First-principles data

| Compound | Space group | Case | Theory | Remark | Result |
|---|---|---|---|---|---|
| gas-phase dissociative electron attachment e⁻ + i-C4H10 → iBu + H⁻ | - | parent molecule: isobutane | r2SCAN-D4//ωB97X-D3(BJ) | not checked against measurements | thermochemical threshold energy at 0 K 3.41 eV |
| tetragonal vanadium trialuminide (VAl3) | No. 139 | (103) surface, outer planes as cut: V/Al/Al/Al at depths of 0.0/0.6/1.1/1.7 Å, axes: 3.8 × 3.8 × 8.3 Å | rev-vdW-DF2 | not checked against measurements | work function 3.92 eV |
| otherwise H-covered Ge(110) | - | band of the bend of H bonded to Ge and Si (the lower in wavenumber of 2 such; one mode per cell) at the reacting site after the step SiH3* → SiH* + H2(g) (at two bonded surface atoms (Ge-SiH3 and Ge-H)), 1.4 nm² cell | r2SCAN+rVV10 | the product may have lower forms | harmonic wavenumber 690 cm-1; harmonic wavenumber with D in place of H 499 cm-1 |
| hydroxylated m-ZrO2(-111), bridging OH coverage 4.5 nm⁻² | - | reaction O-H* + HfCl4 → O-HfCl3* + HCl at a full inhibitor layer of trimethoxy(propyl)silane (bound by Si(nPr)(OMe)3 + H* → SiC5H13O2* + CH4O; 2.3 per nm²), less one molecule per cell,, in-plane cell area 1.33 nm², pressure of the gas 10 Pa | transition-state theory on ωB97M-V//r2SCAN+rVV10 | not checked against measurements; with estimated vibrations | Arrhenius activation energy of desorption of the gaseous product (250 °C) 0.35 eV; log10 of the rate constant of desorption of the gaseous product in s⁻¹ (250 °C) 11.9 |
| MoI4* + Si* -> MoI3* + SiI* step on the Si-terminated tetragonal MoSi2(112) slab | - | - | r2SCAN+rVV10//rev-vdW-DF2 | this method puts whole depositions too far uphill; the surface itself rearranges | reaction energy (each species adsorbed separately) -1.42 eV |
| amorphous hydrogenated silicon carbide (a-SiC:H) containing 42 at.% hydrogen (Si40C44H60 model) | - | reaction Si-C + H2O → Si-OH + H-C of one molecule with one Si-C bond, at one 1.92 Å bond picked for a low transition state, with the attacked Si bonded to 1 H and 3 C, and the leaving C to 4 Si at angles of 82°, 110° and 130° to the bond, in the product | r2SCAN+rVV10 | the glass is a bond-switching model | distance from the attacked Si to the leaving C 3.16 Å; distance from the attacked Si to the molecule's O 1.67 Å; distance from the molecule's O to the transferred H 1.92 Å; distance from the leaving C to the transferred H 1.10 Å |
| a-In–Ga–Zn–O with cation ratio In:Ga:Zn = 3:1:1 | - | In atom (bonded to 6 O; 2.76 Å from the defect) at interstitial H (charge -1; as a hydroxyl; nearest metals Ga at 2.3 Å, In at 2.5 Å, In at 2.5 Å, In at 2.8 Å and Ga at 2.9 Å) | HSE06 on r2SCAN geometries | such values missed their lab check, which had only other elements; a learned potential made the glass; it may ionize in a larger cell; metals trap two of the electrons, and in HSE06 such forms are almost never as stable as charge +1; includes a lasting rearrangement of the glass | quadrupole coupling C_Q of ¹¹⁵In -284 MHz |
| bare Au(111) substrate | - | ordered monolayer of the phosphonic acid C8H19O3P (R-PO(OH)2 → RPO3* + H2, R = octyl) | rev-vdW-DF2 | not checked against measurements; without the herringbone reconstruction; a small difference, which magnifies errors | reaction energy per added molecule (on going from 3.43 to 3.92 per nm², negative if favourable) 0.5 eV; reaction energy per added molecule (on going from 3.92 to 4.58 per nm², negative if favourable) 1.0 eV |
| adsorbate-free W(110) | - | C atom (in C6H15NSi; bonded to 2 H and C, and to 2 W of the surface) of reacted SiH3(NiPr2) (split into C6H16NSi (on W) and H (on W)), at a coverage of 0.88/nm² | r2SCAN ΔSCF on r2SCAN+rVV10 geometries | its lab check passed, but had no case like this; other products may be lower | core-level C 1s binding energy (from the Fermi level, calibrated to one measured line) 283.92 eV |
| gaseous WF4(NH2)⁻ | - | triplet, anion of: amidotetrafluorotungsten | ωB97X-D3(BJ) | - | largest F-W-N angle 118 degrees |
| aqueous cleavage of the P-O bond of PO(OH)2-OSi(OH)3 (a cluster model of phosphosilicate glass) by HF with H3O⁺ | - | associative mechanism, 3 additional explicit waters, preformed etchant complex at 1 mol/L | PBE0-D3(BJ)/SMD//B3LYP-D4 | this method missed its lab check | Gibbs energy of the reactant complex relative to the separated reactants (25 °C) -1.3 kJ/mol; Gibbs energy of the first transition state relative to the separated reactants (P-F forms and H transfer, 25 °C) 80.5 kJ/mol; Gibbs energy of the first intermediate relative to the separated reactants (adduct, 25 °C) 53.0 kJ/mol; Gibbs energy of the second transition state relative to the separated reactants (H transfer, 25 °C) 80.3 kJ/mol; Gibbs energy of the second intermediate relative to the separated reactants (adduct, 25 °C) 80.8 kJ/mol; Gibbs energy of the third transition state relative to the separated reactants (P-O breaks and H transfer, 25 °C) 94.4 kJ/mol |
| (010) surface of fluorinated β-Ga2O3, 11.6 F atoms/nm² | - | reaction GaI2* + F* + HI(g) → GaI3* + HF(g) at a top Ga atom (originally bonded to 3 F and 2 O), 1.37 nm² surface cell | ωB97M-V//r2SCAN+rVV10 | not checked against measurements; a state may be metastable; the surface is metastable, as it has a lower form | reaction energy of the ligand's uptake -0.07 eV |
| Cu(111) (clean) vs. a-Al2O3 (7.2 OH nm⁻²) | - | initial uptake of trimethylaluminium after the inhibitor acetic acid (100 Pa; a full layer wherever it stays), precursor pressure of 10 Pa | transition-state theory on optB88-vdW//r2SCAN+rVV10 (no better than guessing on published processes) | r2SCAN+rVV10 missed its lab check on sticking probabilities; first steps on ideal surfaces, not a film's selectivity; one patch of a glass that a learned potential made; the slab has a lower form; this approach missed its lab check on selectivity; uptake on Al2O3 is rough; uptake on Cu(111) is rough | log10 of the uptake rate on Cu(111) over that on Al2O3 (250 °C) 1.3; log10 of the uptake rate on Cu(111) over that on Al2O3 (350 °C) 0.7 |
| amorphous InGaZnO4 | - | Ga atom (neighbours O at 1.81, 1.85 and 1.89 Å; H at 1.60 Å; nearest metal Ga at 3.18 Å; 1.6 Å from the defect) at an O vacancy holding two H (charge +2; as one H on metal and a hydroxyl; the missing O was bonded to 1 In, 1 Ga and 1 Zn; nearest metals Ga at 1.8 Å, In at 2.4 Å, Zn at 2.5 Å, Zn at 3.0 Å and Ga at 3.6 Å) | LAK on r2SCAN geometries | such values missed their lab check; a learned potential made the glass | quadrupole coupling C_Q of ⁷¹Ga 12.9 MHz; field-gradient asymmetry η 0.52 |
| Bi adsorbed on free-standing single-layer InSe | - | - | HSE06 | lacks dispersion, which matters here; not checked against measurements | binding energy of the free neutral atom to the sheet (positive if bound) 0.06 eV |
| a-In–Ga–Zn–O with cation ratio In:Ga:Zn = 1:3:2 | - | O atom (bonded to 1 In, 2 Ga and 1 Zn; 3.13 Å from the defect) at interstitial H (charge -1; as H on metal; nearest metals Zn at 1.7 Å, Zn at 2.1 Å, Ga at 2.5 Å, In at 3.2 Å and Zn at 3.4 Å) | HSE06 on r2SCAN geometries | such values missed their lab check; a learned potential made the glass; usually not the lowest form at this charge | quadrupole coupling C_Q of ¹⁷O -2.96 MHz |
| solid Zr(C5Me5)(BH4)2Cl | - | crystalline molecular solid, P21/c symmetry, primitive-cell Z = 4 | r2SCAN-D4//rev-vdW-DF2 | the same calculation in rev-vdW-DF2 missed its lab check on differences between like compounds | static sublimation energy (no vibrations) 92.4 kJ/mol; sublimation enthalpy at 298 K (estimated as the static energy minus 2RT) 87.5 kJ/mol; D4 dispersion part of the static sublimation energy 56.1 kJ/mol |
| one Br-for-Si substitution 2.5 Å deep in tetragonal WSi2(112) with Si termination | - | - | rev-vdW-DF2 | this method missed its lab check on pure metals; metastable, as a structure with a displaced host atom lies lower | substitution energy (Br taken from gaseous HBr minus ½ H2, Si returned to solid Si) 3.69 eV; segregation energy (from the like site 4.4 Å deep, negative if this site is favored) -0.17 eV |
| reaction Hf(N(CH3)2)2(NH)* → Hf(N(CH3)2)2* + NH* on Hf/N-terminated HfN(100) | - | - | rev-vdW-DF2 | the program warned about an electronic state | Hf-N distance in the transition state (breaking bond) 3.40 Å; magnitude of the transition state's imaginary frequency (rigid slab) 214 cm-1; net Bader charge on the adsorbate in the transition state -1.23 e; zero-point correction to the forward barrier -0.03 eV |
| N-vacancy defect near the interface of pseudomorphically strained Al0.25Ga0.75N on GaN(0001) | - | 3.5 Å deep in Al0.25Ga0.75N, from interface 1 (Ga-polar (0001) GaN against Al0.25Ga0.75N), coordinated by 1 Al and 3 Ga | HSE06 | one site in one model; a metastable level; this method missed its lab check | transition level above valence band of Al0.25Ga0.75N (+2/+1) 0.68 eV; transition level below conduction band of Al0.25Ga0.75N (+2/+1) 3.03 eV |
| zirconium silicate model compound Si(OH)3-OZr(OH)3 undergoing Si–O rupture through acidic hydrolysis with H3O⁺ in aqueous medium | - | microsolvated by 3 extra waters, 1 mol/L etchant, associative route | ωB97M-V/C-PCM//B3LYP-D4 | this method missed its lab check; in ωB97M-V/SMD it lies below a neighboring minimum, so is no barrier from that side; includes the metal's uptake of water; the metal may hold too few waters; forms with a further bridge, which can be much lower, were left out | Gibbs energy of the second transition state relative to the separated reactants (H transfer, 25 °C) -10.7 kJ/mol |
| Si | Fd-3m | intrinsic stacking fault on (111), under 3% compressive strain along the plane's normal, counting the work against that constant stress, repeated every 52 Å | r²SCAN | not checked against measurements | computed band gap without the fault 0.481 eV |
| aqueous species Cd(C2H8N2)(H2O)4²⁺ | - | octahedral, singlet, ligand bound by 2 amine N; ligand, in any protonation state: ethylenediamine | ωB97M-V/SMD//B3LYP-D4 with no outer waters | - | HOMO energy -10.159 eV; LUMO energy (may be a diffuse state) 0.399 eV; continuum solvation energy -828.5 kJ/mol; dipole moment (about the center of mass) 3.42 D |
| cristobalite-like germanium(IV) selenide | No. 122 | B-on-Se substitution | r2SCAN+rVV10 with HSE06 band edges | - | transition level above valence band (-1/-3) 1.88 eV; transition level below conduction band (-1/-3) 0.50 eV |
| dehydrogenation of N2H4* to NH2NH* by adsorbed N,N'-dimethylacetamidinate to form the adsorbed amidine on Ru(10-15) | - | HMe-amd: N,N'-dimethylacetamidine, Me-amd: N,N'-dimethylacetamidinate | optB88-vdW//rev-vdW-DF2 | not checked against measurements | reaction energy (each species adsorbed separately) -0.07 eV |
| the aqueous oxidation of the Ge-H bond of GeH(GeH3)2-H (a cluster model of germanium) by H2O2 | - | 2 further explicit waters, etchant at 1 mol/L, one-step oxidation | ωB97M-V/C-PCM//B3LYP-D4 | this method missed its lab check; B3LYP-D4 and ωB97M-V disagree, so the saddle may be misplaced; probably too high, as this functional overestimates saddles with a long O-O bond; ωB97M-V's barriers for Ge and SiGe are far above those from measured etch rates | Gibbs energy barrier at 25 °C (largest rise from the reactants or any minimum reached first) 168.3 kJ/mol; log10 of the Eyring rate per bond in s⁻¹ (25 °C, 1 mol/L of etchant) -16.7 |
| reaction Ti(N(CH3)2)3Cp(g) + 3 Al(C2H5)3(g) → Al3Ti(s) + 3 CH3NCH2(g) + 23/2 C2H4(g) + 7/2 H2(g) | - | - | optB88-vdW//rev-vdW-DF2 | this method missed its lab check, putting depositions too far uphill | electronic reaction energy 12.52 eV; reaction free energy with each gas at 1 bar (200 °C) 1.84 eV; reaction free energy with each gas at 1 bar (300 °C) -0.08 eV; reaction free energy with each gas at 1 bar (400 °C) -1.98 eV |
| monoclinic hafnium zirconate (HfZrO4) | No. 7 | Ta-on-Hf substitution, chemically ordered alloy, most stable configuration at every charge state | HSE06 | not checked against measurements | relaxation volume (charge +1, Fermi level at the valence band top) -3.4 Å³; relaxation volume (charge +1, Fermi level at the conduction band bottom) -1.6 Å³; slope of the formation energy with tensile biaxial strain in the (001) plane (charge +1, Fermi level at the valence band top) 55 meV/%; slope of the formation energy with tensile strain under uniaxial stress along [100] (charge +1, Fermi level at the valence band top) -12 meV/% |
| C_B defect in a freestanding h-BN monolayer | - | - | r2SCAN+rVV10 with spin–orbit coupling | the electrons may not be bound; such values missed their lab check | transition level above valence band (0/-1) 5.25 eV; transition level relative to the vacuum level (0/-1) -0.79 eV |
| reactant complex (RC) of the protolysis Al(C2H5)3(g) + HCOOH(g) → Al(C2H5)2(HCOO)(g) + C2H6(g) | - | S = 0 | ωB97X-D3(BJ) | - | entropy at 298 K and 1 bar relative to the separated reactants -172.1 J/(mol K); total Hirshfeld charge on the first reactant's atoms -0.22 e |
| monoclinic tungsten diarsenide (WAs2) | No. 12 | r2SCAN-optimized geometry with lattice parameters b < c < a | HSE06 + Boltzmann transport with a constant relaxation time | the same calculation in r2SCAN missed its lab check on Hall coefficients for a constant mean free path; a component's sign depends on the scattering that is assumed; so anisotropic that a polycrystal's value can lie far from the mean | ordinary weak-field Hall coefficient at 295 K (negative if electron-like) (averaged over directions) -1.92 ×10⁻¹⁰ m³/C |
| a free-standing (101) film of 4 cation layers cut from anatase (I41/amd) TiO2 | - | 2×1 cell, with 4 H2O taken up on each face per 39 Å² cell | PBEsol on r2SCAN+rVV10 geometries | not checked against measurements; these methods wrongly put other TiO2 phases below rutile | energy relative to the bulk rutile (P42/mnm) phase and free H2O at 0 K -307.2 meV per cation; energy of the crystal that it was cut from relative to the bulk rutile (P42/mnm) phase -63.4 meV per cation |